{"formula": "NaH3Si2O6", "sg": "Fdd2", "xc": "DFT (PBEsol)", "static dielectric constant ε0": 5}
{"formula": "BaSc2HfO6", "sg": "Pmc21, No. 26", "xc": "r2SCAN+D3(BJ)", "static dielectric constant ε0": 24}
{"formula": "Y2Si2O7", "sg": "P43212", "xc": "DFT (PBEsol)", "static dielectric constant ε0": 10}
{"formula": "RbMgSb", "sg": "P4/nmm, No. 129", "xc": "DFT (PBEsol)", "remark": "doubtful", "static dielectric constant ε0": 12}